compound & space group & case & method & remark & result \\
\hline
atomic H adsorbed on Ru/Si-terminated CsCl-type RuSi(110) precovered with 8.2 CH3 per nm² & - & 0.97 nm² cell & rev-vdW-DF2 & the surface itself rearranges & minimum adsorbate–surface H–Ru distance 1.61 angstrom \\
silicon & - & nickel–boron complex ($\mathrm{Ni_{i}}$–$\mathrm{B_{Si}}$), charge 0, spin 1/2, about Cs symmetry, nucleus: Si with 4 Si at 2.35 to 2.38 Å, 4.4 Å from the atom with the most spin, mean of 2 alike & DD-PBE0 on HSE06 geometries & another electronic state than HSE06's; the isotropic part lacks core polarization & ²⁹Si isotropic hyperfine coupling constant 1.66 MHz; ²⁹Si anisotropic hyperfine parameter b (with A∥ = a + 2b) 0.19 MHz \\
amorphous HfO$_{2}$ with a surface OH density of 6.7 nm⁻² & - & band of the bend of OH bonded to two Hf (the 3rd highest in wavenumber of 4 such; one mode per cell) at the reacting site before the step O-H* + HfCl4 → O-HfCl3* + HCl, 1.2 nm² surface cell & DFT-PBEsol & not checked against measurements; one small patch, and a learned potential made the glass & IR intensity per cell with the field normal to the surface 30 km/mol \\
reaction HCOOH* → HCO* + OH* on Rh(211) precovered with 1.7 hfac per nm² & - & 1.78 nm² cell, hfac: hexafluoroacetylacetonate & harmonic transition-state theory on RPBE//rev-vdW-DF2 & the layer has a lower arrangement that the search missed; the search may have missed a lower arrangement of the layer; any barrier to entering the layer is left out & log10 of the unblocked reaction probability per gas-surface encounter at 300 °C (no blocking by the layer) -10.1 \\
TiAlN2 & I41/amd & interstitial Rh, an ordered alloy & PBEsol on r²SCAN geometries & not checked against measurements & solution energy of Rh relative to bulk Rh 8.27 eV \\
bare Ru(0001) & - & C atom (bonded to O and S) of intact adsorbed COS, coverage 0.99 per nm² & RPBE ΔSCF on r²SCAN+rVV10 geometries & not checked against measurements; at best metastable, as a reacted form is lower & C 1s BE shift (adsorbate-free surface WF added, ref. C bound to O and S in COS gas) -3.59 eV \\
short-circuited Rh(001)/PbZr$_{0.5}$Ti$_{0.5}$O$_{3}$(001)/Rh(001) capacitor with a tetragonal P4mm film & - & 17 cation planes thick, ending in PbO, ordered alloy, fcc Rh strained to fit the film, single domain, at the interface that the polarization points toward & r²SCAN+rVV10 & not checked against measurements; the electrode is strained by up to 6.0%; an interface reacted & density of atomic contacts across the interface between film-side O and electrode-side Rh 3.1 per nm²; d$_{min}$(O_film–Rh_electrode) 2.00 angstrom; average O(film)–Rh(electrode) bond length 2.00 angstrom; density of atomic contacts across the interface between film-side Pb and electrode-side Rh 25.2 per nm²; d$_{min}$(Pb_film–Rh_electrode) 2.76 angstrom; average Pb(film)–Rh(electrode) bond length 3.03 angstrom \\
aluminum nitride & - & tungsten on the aluminum site ($\mathrm{W_{Al}}$), spin-1/2 defect with q = +2, phonon-electron scattering omitted, mean over crystal directions & PBEsol (partly with r²SCAN force constants) + T-matrix and Boltzmann transport & the same calculation in r2SCAN missed its lab check on dopants that give free carriers; the defect's scattering is probably a little low; leaves out scattering by the defect's spin or reorientation; from a small supercell, whose images affect the defect strongly; the force constants are rough; sensitive to a small gap between the defect's levels & lattice thermal conductivity at 300 K for a defect concentration of 1 × 10¹⁷ cm⁻³ 309 W/m-K; phononic thermal conductivity at 300 K with 1 × 10¹⁸ defects per cubic centimeter 286 W/m-K; κ$_{L}$ at 300 K with 1 × 10¹⁹ defects/cm³ 210 W/m-K; lattice heat conductivity for 1 × 10²⁰ defects per cubic centimetre at 300 K 85.6 W/m-K \\